Simulation summary

Q: What does r2SCAN on HSE06 geometries give for a Ni atom occupying an Al lattice site in α-aluminum oxide (#167) (charge -1, spin 1, about C3 symmetry, nucleus: Ni with 6 O at 1.98 to 2.07 Å, part of the defect and with the most spin)?
A: The net spin within the atom's Voronoi cell is 1.662 electrons.

Q: What does LAK on r2SCAN geometries give for a Ga atom (bonded to 4 O; 2.84 Å from the defect) at interstitial H (charge +1; as a hydroxyl; nearest metals Ga at 2.4 Å, In at 2.8 Å, Ga at 2.8 Å, In at 3.0 Å and Ga at 3.1 Å) in non-crystalline In-Ga oxide of metal composition In:Ga = 1:2 (remark: such values missed their lab check; a learned potential made the glass)?
A: The nuclear quadrupole coupling constant C_Q of ⁷¹Ga is 19.0 MHz.

Task: estimate the r2SCAN on r2SCAN+rVV10 geometries result for an O atom (in C5H5MgO3; bonded to 2 O) of the adsorbed product of the step O-Mg(C5H5)* + O3 → O-Mg(C5H5O3)* (earlier: MgCp2 binds at O-H and loses Cp as CpH) on OH-terminated MgO(111) with a bridging OH density of 13.1 nm⁻² (coverage 1.09 × 10¹⁴ cm⁻²) (remark: the product may have lower forms).
Answer: ground-state Bader charge of O -0.07 e

Q: What does rev-vdW-DF2 give for the reaction Ir(CH2CHCH2)(CO)3* → Ir(CH2CHCH)(CO)3* + H* on Ir(211) precovered with 5.5 H per nm² (1.82 nm² cell) (remark: this method missed its lab check on clean surfaces' barriers; an adsorbed state may be short-lived; it may split as it lands)?
A: The reaction barrier measured from the adsorbed reactant is 0.71 eV.